Simulation summary

Calculations on the gas-phase ligand exchange InH2Cl + AlH3 → InH3 + AlH2Cl with PBE0-D3(BJ)//ωB97X-D3(BJ) (remark: not checked against measurements) yield a reaction enthalpy ΔHr (298 K) of -37.9 kJ/mol.
Calculations on the Al-N pair (Al(Ga)–N(i)) in alpha-gallium(III) nitride (charge +3, C3v symmetry) with PBEsol at r2SCAN's lattice yield a d(N–N) at the defect (72-site cell, 1 k-point) of 1.136 Å and a ⟨d(Al–N)⟩ (defect Al, 4 neighbors, 72-site cell, 1 k-point) of 1.876 Å.
With DFT (PBEsol), we obtain for polar orthorhombic (Pca21) HfO2 with Gd on 12.5% of the cation sites, Si on 6.25% of the cation sites and compensating vacancies on 3.12% of the O sites (stress-free, one quasi-random Hf26Gd4Si2O62 cell, uniform polarization reversal through the tetragonal structure) (remark: not checked against measurements; the polar phase is strongly distorted; includes an atom's hop to another site; the tetragonal structure is distorted) a ΔEsw (switching barrier) of 58.8 meV per formula unit, an energy difference between the reversed and initial states at fixed dopant positions of 15.7 meV per formula unit and a half the switched polarization along c of 37.3 μC/cm2.
With ωB97M-V/SMD//B3LYP-D4 with 12 explicit outer waters and a learned potential's vibrations, we obtain for the aqueous conversion of [Cu(C6H5O3)(H2O)4]⁺ (octahedral, doublet, ligand bound by 1 carbonyl O and 1 phenolic O) to [Cu(C6H5O3)(H2O)3]⁺ (square pyramidal, doublet, ligand bound by 1 carbonyl O and 1 phenolic O) (balanced by liquid water; ligand, in any protonation state: maltolate) (remark: not checked against measurements; unsure by about 10 kJ/mol) a standard free energy change ΔG° at 25 °C of 12.0 kJ/mol.
With r2SCAN meta-GGA, we obtain for an O atom (bonded to 3 In and 1 Zn; 3.49 Å from the defect) at an O vacancy holding two H (charge 0; as two H on metals; the missing O was bonded to 3 In and 1 Ga; nearest metals In at 2.1 Å, Ga at 2.2 Å, In at 2.4 Å, In at 2.4 Å and Ga at 3.7 Å) in amorphous In-Ga-Zn-O (In:Ga:Zn = 3:2:1) (remark: such values missed their lab check; a learned potential made the glass) a ¹⁷O C_Q of 3.64 MHz and a η (EFG) of 0.88.
With r2SCAN meta-GGA, we obtain for Cl in an interstitial position (Cl(i)) in tantalum disilicide [P6_222, #180] (under 1 bar of Cl2, if no compound forms) (remark: not checked against measurements) a log10 of the chlorine solubility (atoms per host atom) at 100 °C of -95.5, a log10 of the chlorine solubility (atoms per host atom) at 400 °C of -54.9 and a log10 of the chlorine solubility (atoms per host atom) at 800 °C of -36.1.
Calculations on monoclinic P21/c HfO2 co-doped with Si (3.12%) and Ce (3.12%) on the cation sublattice (stress-free, one quasi-random Hf30SiCeO64 cell) with DFT (PBEsol) yield an orientationally averaged static dielectric constant, clamped cell of 18.8, a smallest principal static relative permittivity, strain-clamped of 16.0, an intermediate principal static dielectric constant (strain-clamped) of 18.9 and a maximum principal value of the clamped static dielectric tensor (constant strain) of 21.4.
Calculations on Si-N bond breaking by H2O (NH3-assisted, aqueous, Si3N4 cluster model Si(NHSiH3)(OH)2-NHSiH3) (3 further explicit waters, etchant at 1 mol/L, associative path) with ωB97M-V/SMD//B3LYP-D4 (remark: this method missed its lab check) yield an electronic energy of the pre-reaction complex with respect to the separated reactants of -47.8 kJ/mol, a ΔE_elec of TS1 (Si–O formation, H transfer) vs. separated reactants of -10.6 kJ/mol, a relative electronic energy of the first intermediate (adduct, separated reactants = 0) of -33.2 kJ/mol, a ΔE(TS2, H transfer) relative to separated reactants of -13.0 kJ/mol, an electronic energy of the second intermediate (adduct) relative to the isolated reactants of -47.5 kJ/mol and an electronic energy ΔE of the third TS (rupture of the Si–N bond) measured from the isolated reactants of -45.3 kJ/mol.
Calculations on the thermal ALD process for CoSi2 with Co(CH2CHCH2)(CO)3 as the first precursor and SiH3Cl as the second reactant on Si-terminated CoSi2(111) (doses: 10 Pa for 2 s then 100 Pa for 10 s, with 5 s purges) with a mean-field microkinetic model on optB88-vdW//rev-vdW-DF2 (worse than guessing on published processes) (remark: this model missed its lab check; growth from the precursor alone may be false; the model has no sink for the precursor's carbon, so any that stays limits growth; some by-products' volatility is assumed; saturation is unsure, as dense layers rebuild the surface; unlimited, CVD-like growth from an endless supply of gas, with solid C favoured) yield a net growth per cycle of cobalt at a deposition temperature of 300 °C of 1.6 atoms/nm² and a net growth per cycle of silicon at a deposition temperature of 300 °C of 3.3 atoms/nm².
With HSE06 hybrid DFT, we obtain for Zn_Al point defect close to the interface of amorphous Al2O3 on amorphous In3GaZn2O8 (0.7 Å into the amorphous Al2O3 from interface 2, at a site bonded to 5 O) (remark: one site in one model; the glass itself may hold the carrier; this method missed its lab check) a (0/-1) charge transition level above the a-In3GaZn2O8 VBM of 0.18 eV, an EC − Et (0/-1, a-In3GaZn2O8) of 2.08 eV, a (0/-1) charge transition level above the a-Al2O3 VBM of 0.66 eV and an EC − Et (0/-1, a-Al2O3) of 4.78 eV.
With r2SCAN meta-GGA, we obtain for He in an interstitial position (He(i)) in AlMo3 [Pm-3n, #223] (most stable site, He next to 3 Mo and 2 Al) a He Bader charge of -0.20 e and a V_Bader(He) of 3.6 Å^3.
With RPBE on rescaled r2SCAN geometries, we obtain for the bound C–vacancy pair, with the vacancy on the Ru site, in ruthenium(IV) oxide [P4_2/mnm, #136] (C next to 3 O, including the vacancy's formation, C taken from diamond, removed Ru referred to the pure element) (remark: not checked against measurements; run without spin, though r2SCAN would give the crystal moments) a heat of solution without zero-point correction of 1.34 eV.
Calculations on O interstitial in amorphous Ga-Zn-O (Ga:Zn = 1:2) (at a site where it rests at charge 0 as a peroxide ion, with O bonded to Ga at 1.94 Å, Ga at 1.94 Å, and O bonded to Zn at 2.05 Å, Zn at 2.06 Å) with HSE06 hybrid DFT (remark: a learned potential made the glass; not checked against measurements, and a related check on crystals missed; one site in one model; a lower form exists; includes a lasting rearrangement of the glass) yield a trap level Et − Ev (0/2−) of 1.23 eV.
Calculations on a Zn atom (bonded to 4 O; 2.48 Å from the defect) at interstitial H (charge -1; as a hydroxyl; nearest metals Zn at 2.3 Å, Zn at 2.3 Å, Zn at 2.5 Å, Zn at 2.5 Å and In at 2.6 Å) in amorphous InZnO_x (In/Zn = 1/5) with HSE06 on r2SCAN geometries (remark: such values missed their lab check; a learned potential made the glass; it may ionize in a larger cell; metals trap two of the electrons, and in HSE06 such forms are almost never as stable as charge +1; the sign means little, as η is near 1) yield a C_Q (e²qQ/h) of ⁶⁷Zn of -17.5 MHz.
With r2SCAN + T-matrix and Boltzmann transport, we obtain for Fe substituting for Al (Fe(Al)) in zinc blende aluminum antimonide (charge -1, 4 unpaired electrons, no free-carrier scattering, 1e20 defects/cm³) (remark: this method missed its lab check on dopants that give free carriers; the defect's scattering is probably a little low; leaves out scattering by the defect's spin or reorientation) a phonon thermal conductivity kph at 300 K for a Casimir length of 20 nm of 4.84 W m-1 K-1, a phonon thermal conductivity kph at 300 K for a Casimir length of 100 nm of 10.8 W m-1 K-1 and a phonon thermal conductivity kph at 300 K for a Casimir length of 1000 nm of 21.5 W m-1 K-1.
With r2SCAN meta-GGA, we obtain for an O atom (bonded to 3 In and 1 Zn; 3.69 Å from the defect) at interstitial H (charge +1; as a hydroxyl; nearest metals Zn at 2.4 Å, In at 2.6 Å, In at 2.7 Å, In at 3.0 Å and In at 3.1 Å) in amorphous InZnO_x (In/Zn = 5/1) (remark: such values missed their lab check; a learned potential made the glass) a ¹⁷O C_Q of 3.61 MHz and a η (EFG) of 0.16.